With rev-vdW-DF2//r²SCAN+rVV10, we obtain for W(NtBu)2(NMe2)2 adsorbed on bare Si0.5Ge0.5(100), with buckled dimers (p(2×2)) (molecular adsorbate, areal density 0.41 nm⁻²) (remark: the same calculation in r2SCAN+rVV10 missed its lab check; partly dissociated, with a bond stretched by over 18%; one random arrangement of the alloy) an adsorption energy (negative if bound) of -2.67 eV.
With HISS, we obtain for a Si vacancy near the SiO2/4H-SiC(1-100) interface (in 4H-SiC, 2.1 Å from interface 2, site coordinated by 4 C) (remark: one site in one model; the same calculation in HSE06 missed its lab check) an effective correlation energy U (charge -2) of 0.57 eV.
Calculations on an O atom (bonded to 1 In and 3 Zn; 3.46 Å from the defect) at an O vacancy (charge +2; the missing O was bonded to 4 Zn; nearest metals Zn at 1.5 Å, Zn at 1.9 Å, Zn at 2.8 Å, Zn at 2.9 Å and Zn at 3.0 Å) in amorphous oxide of In and Zn in the atomic ratio 1:3 with LAK on r²SCAN geometries (remark: such values missed their lab check; a learned potential made the glass; includes a lasting rearrangement of the glass) yield a quadrupole coupling C_Q of ¹⁷O of -3.51 MHz.
Calculations on molybdenum in an interstitial position in iridium silicide IrSi (space group Pnma) with PBEsol on r²SCAN geometries (remark: not checked against measurements) yield a solution energy (against bulk Mo) of 3.23 eV.
Calculations on BH3 adsorbed on Mo(321) already carrying 3.6 N(CH3)2 adsorbates per square nanometre (supercell area of 1.11 nm²) with rev-vdW-DF2 yield a net Bader charge on the adsorbate of -0.90 e, a work function change on adsorption of -0.01 eV and a highest harmonic wavenumber of the adsorbate of 1970 cm-1.
With DD-r²SCAN, we obtain for silver substituting for indium in c-In2O3 (on In bonded to 6 O at 2.18 Å on average, magnetization 1 μB per cell at charge +1 and 0 μB per cell at charge 0, not the lowest-energy form at charge 0) (remark: a lower electronic state was found; the host also self-traps holes; such values missed their lab check) an emission width at 0 K (hole capture at charge 0) of 0.42 eV.
Calculations on gaseous LaH(OiPr)2 (name: hydridodiisopropoxolanthanum) with ωB97X-D3(BJ) yield a Hirshfeld charge on the La atom of 0.90 e, a Hirshfeld charge on the lone H on the central La of -0.30 e and a Hirshfeld charge on each isopropoxo ligand of -0.30 e.
With PBEsol on HSE06 geometries, we obtain for aluminum substituting for gallium adjacent to iron substituting for gallium in monoclinic Ga2O3 (charge 0, spin 5/2, on the Ga site with 6 O at a mean 2.00 Å and the Ga site with 6 O at a mean 2.00 Å, about C1 symmetry, nucleus: O with 2 Ga at 1.83 to 1.95 Å and 1 Fe at 1.96 Å, 1.96 Å from the atom with the most spin) an isotropic ¹⁷O hyperfine coupling a of -13.2 MHz, an axial ¹⁷O hyperfine coupling b (A∥ = a + 2b) of -2.15 MHz, a quadrupole coupling eQVzz/h of ¹⁷O of 4.01 MHz and a net spin on the atom (in its Voronoi cell) of 0.176 electrons.
With ωB97M-V//ωB97X-D3(BJ), we obtain for the gas-phase dissociation YCl2(OSiMe3)⁻ → YCl2 + OSiMe3⁻ (remark: not checked against measurements) a dissociation energy at 0 K of 4.06 eV.
Calculations on Al in place of Si at the coincident-lattice interface between the Si-terminated (111) face of NiSi2 and the N-terminated (111) face of TiN (one impurity atom per 0.88 nm², near-coincidence match of 7:12 surface cells, in-plane rotation 10.9°, misfit accommodated by straining TiN -2.8% and -2.8%) with RPBE (remark: not checked against measurements; an idealized interface, with no sites tried inside the TiN) yield a segregation energy from a substitutional site in bulk NiSi2 (negative if bound) (most stable site) of -0.02 eV.
Calculations on Sn–O bond scission in Sn(OH)3-OSn(OH)3, a molecular model of SnO2, via acidic hydrolysis with H3O⁺ in water (6 extra explicit H2O, [etchant] = 1 M, hydrolysis pathway) with LC-ωPBE-D3(BJ)/SMD//B3LYP-D4 (remark: this method missed its lab check; includes the metal's uptake of water; the metal may hold too few waters; forms with a further bridge, which can be much lower, were left out) yield a Gibbs energy of the reactant complex relative to the separated reactants (25 °C) of -125.4 kJ/mol, a Gibbs energy of the transition state relative to the separated reactants (Sn-O breaks and 2 H transfers, 25 °C) of -64.8 kJ/mol and a Gibbs energy of the product complex relative to the separated reactants (25 °C) of -98.3 kJ/mol.
Calculations on beryllium substituting for zirconium in baddeleyite (ZrO2) (charge -2, C1 symmetry, local vibrational mode: the highest of 2) with PBEsol at r²SCAN's lattice (remark: its lab check passed, but had no case like this) yield a harmonic wavenumber of 989 cm-1.
With r²SCAN + harmonic transition-state theory, we obtain for the •Si≡O3 defect near the SiO2/Si(001) interface (3.1 Å into the amorphous SiO2 from interface 1, total charge 0, reaction: Si-F + H2O → Si-OH + HF) (remark: one path at one site in one model; only H's modes are counted; no tunnelling; not checked against measurements) a kinetic isotope effect on the forward rate, hydrogen over deuterium (at 125 °C) of 3.9, a kinetic isotope effect on the forward rate, hydrogen over deuterium (at 400 °C) of 2.4, a kinetic isotope effect on the reverse rate, hydrogen over deuterium (at 125 °C) of 3.0 and a kinetic isotope effect on the reverse rate, hydrogen over deuterium (at 400 °C) of 2.1.
Calculations on the reaction of [TaO(OH)3(H2O)2] with C5H9NO2 in water to give [Ta(C5H9NO2)(OH)5] and H2O (ligand, in any protonation state: L-prolinate) with ωB97M-V/SMD//B3LYP-D4 with no outer waters (remark: not checked against measurements, and ωB97M-V/SMD's mean absolute error on binding constants is 9.3 log units) yield a log10 of the equilibrium constant at 25 °C of 3.4 and a standard Gibbs energy of reaction at 25 °C of -19.2 kJ/mol.
Calculations on Si–Ge bond cleavage in SiH(GeH3)(OH)-GeH3 (a cluster model of SiGe) by HF together with H3O⁺ in aqueous solution (associative reaction path, 1 M etchant as a preformed complex, 3 added explicit waters) with ωB97M-V/SMD//B3LYP-D4 (remark: this method missed its lab check; the change with temperature is unreliable; ωB97M-V's barriers for Ge and SiGe are far above those from measured etch rates) yield a Gibbs energy barrier at 80 °C (largest rise from the reactants or any minimum reached first) of 101.0 kJ/mol and a log10 of the Eyring rate per bond in s⁻¹ (80 °C, 1 mol/L of preassociated etchant) of -2.1.
Calculations on SiHCl3 adsorbed on bare GaAs(110) (coverage 0.74 per nm², intact) with r²SCAN+rVV10 (remark: at best metastable, as a reacted form is lower in r2SCAN+rVV10) yield a shortest nonbonded distance from adsorbate Cl to surface Ga of 3.06 Å, a largest change in Si-Cl bond length on adsorption of 0.018 Å and a largest change in Si-H bond length on adsorption of -0.003 Å.
With DFT (r2SCAN), we obtain for an In atom (bonded to 5 O; to 6 O without the defect; 2.60 Å from the defect) at an O vacancy (charge +2; the missing O was bonded to 3 In and 1 Zn; nearest metals Zn at 2.0 Å, In at 2.4 Å, In at 2.5 Å, In at 2.6 Å and In at 3.3 Å) in amorphous oxide of In and Zn in the atomic ratio 2:1 (remark: such values missed their lab check, which had only other elements; a learned potential made the glass) a quadrupole coupling C_Q of ¹¹⁵In of 368 MHz and a field-gradient asymmetry η of 0.47.
With r²SCAN+rVV10, we obtain for the band of the O-H stretch of weakly hydrogen-bonded OH bonded to three La (the higher in wavenumber of 2 such; 2 modes per cell) at the reacting site before the step O-H* + HfCl4 → O-HfCl3* + HCl on hydroxyl-covered (0001) facet of hexagonal-phase La2O3 (10.0 OH/nm²) (1.2 nm² surface cell) (remark: such values missed their lab check in r2SCAN+rVV10; one of several forms of this termination) a harmonic wavenumber of the band's lowest mode of 3780 cm-1 and a harmonic wavenumber of the band's highest mode of 3788 cm-1.
With hybrid DFT (HSE06), we obtain for hafnium substituting for aluminum adjacent to a vacancy on the nitrogen sublattice in wurtzite AlN (space group P6_3mc) (charge 0, spin 1, about Cs symmetry, nucleus: N with 4 Al at 1.87 to 1.91 Å, 3.57 Å from the atom with the most spin, mean of 2 alike) a principal ¹⁴N hyperfine value (smallest in size) of 8.79 MHz, a principal ¹⁴N hyperfine value (middle in size) of 8.83 MHz, a principal ¹⁴N hyperfine value (largest in size) of 12.7 MHz and a core-polarization part of the isotropic ¹⁴N hyperfine coupling of -1.06 MHz.
Calculations on the reaction Hf* + 4 F* + pyridine(g) → Hf vacancy + HfF4(py)(g) (py = pyridine) at a top Hf atom (originally bonded to 6 F) on amorphous HfOF2 (1.39 nm² cell) with rev-vdW-DF2//r²SCAN+rVV10 (remark: not checked against measurements; one site of one small amorphous model) yield an overall reaction energy per atom removed of 1.20 eV.
Calculations on an ordered monolayer of the alcohol C12H26O (R-OH → RO* + H*, R = dodecyl, H* on a surface anion) on bare rutile GeO2(110) (2.8 molecules per nm², 1 per cell) with optB88-vdW on rev-vdW-DF2 geometries (remark: not checked against measurements; sensitive to the slab's thickness) yield a reaction energy per molecule (from the uncoated surface and the gas, negative if favourable) of -2.87 eV.
With r²SCAN+rVV10, we obtain for the reaction Ti-O + NH3 → Ti-NH2 + H-O of one molecule with one Ti-O bond in TiSi2O6 (amorphous) (attack on Ti bonded to 5 O, cleaving one typical 1.79 Å bond to O that bridges 2 Ti at 120°) (remark: not checked against measurements; a learned potential made the glass; other bonds change too; the search is unsure in glasses with a metal) an energy of the molecule beside the bond before it reacts (relative to the free gas and the empty glass) of -0.66 eV.
Calculations on dissociation of adsorbed SiH2I2 into SiH2I* and I* on the Co/Si-terminated (100) surface of CoSi at an EtCp precoverage of 1.9 nm⁻² (supercell area of 1.56 nm²) with r²SCAN+rVV10//rev-vdW-DF2 (remark: not checked against measurements; it may split as it lands; the slab's lower magnetic state isn't used) yield a reaction energy (each species adsorbed separately) of -0.92 eV.
Calculations on the intermediate for Ge-Si bond breaking in wet etching of SiGe by aqueous OH⁻ (cluster model GeH2(SiH3)-SiH3) (no further explicit waters, etchant at 1 mol/L, direct path with no adduct; at this point: with the bond broken and a new group on the center) with ωB97M-V/SMD//B3LYP-D4 yield an intrinsic atomic orbital charge on the central Ge of 0.64 e, an intrinsic atomic orbital charge on the leaving Si of -0.30 e and a Ge-O Wiberg bond order (new bond) of 0.76.